Computed values

Calculations on a surface O atom (bonded to Si, and to Mo of the adsorbate; 0.2 Å above the adsorbate-free surface's top heavy atom) beside the adsorbed product of the step O-H* + Mo(NtBu)2(NMe2)2 → O-Mo(NtBu)(NHtBu)(NMe2)2* on α-cristobalite SiO2(101) with 4.9 single silanols per nm² (coverage 0.61 per nm²) with r2SCAN+rVV10 (remark: the product may have lower forms) yield an interatomic distance between bonded O and Si atoms of 1.58 Å and an interatomic distance of the O-Mo bond (substrate to adsorbate) of 2.05 Å.